Compound	Space group	System	Functional	Remark	Result	experimental value
Li2YAlO4	I-42m	-	r²SCAN	-	volume 10.2 Å³ per atom	-
Cr3Li5O8	P1, No. 1	-	r2SCAN+U	-	largest atomic moment 2.32 μB; magnetisation 0.61 T; lead of parallel spins over the best other order 1.6 meV per magnetic atom	-
Si2O3Cl2	P321, No. 150	-	optB86b-vdW	-	exfoliation energy 7.9 meV/Å²	-
Mn2Li2OTe2	I4/mmm, No. 139	-	r²SCAN	-	volume 18.6 Å³ per atom	-
GaAgLu	P-62m, No. 189	-	r²SCAN	-	volume 19.8 Å³ per atom	-
IrRhSb2	P21/m, No. 11	no spin	r²SCAN	-	formation energy -0.36 eV per atom	-
CoF2 (cobalt fluoride)	P-3m1, No. 164	-	r2SCAN+U	the magnetic order is undecided	magnetic moment 1.00 μB per atom	-
NiLaSrO4	Cmcm, No. 63	-	r²SCAN	-	density 6.43 g/cm³; energy above competing phases -9 meV/atom; cohesive energy 5.76 eV/atom	-
LaCs2Te2Cl	P-3m1, No. 164	-	HSE	-	calculated band gap 2.45 eV	-
Sn2PbBr6	R-3, No. 148	-	HSE	-	calculated band gap 2.90 eV	-
FeB-type manganese monoboride	Pnma, No. 62	-	r²SCAN	-	density 6.56 g/cm³; energy above competing phases -81 meV/atom; cohesive energy 5.18 eV/atom; states at Fermi level 0.19 per eV per atom	density = 6.2 g/cm³ (288 K)
CoRbBr3	R-3c, No. 167	-	r2SCAN+rVV10	-	largest atomic moment 2.50 μB; magnetisation 0.00 T; lead of parallel spins over the best other order -141 meV per magnetic atom	CoRbBr3 (phase not stated): ordered moment = 3.4 μB (for Co)
Pt2RbS2	P-6m2, No. 187	-	HSEsol	-	magnetic moment 0.00 μB per atom	-
Sn2Y2Ca2O	I4/mmm, No. 139	-	r2SCAN+rVV10	-	formation energy -1.54 eV per atom	-
Ta4RhB4	Immm	-	GGA-PBE	-	formation energy -0.74 eV per atom	-
InNaK2F6 double perovskite	-	-	GGA-PBE	-	calculated band gap 5.27 eV	-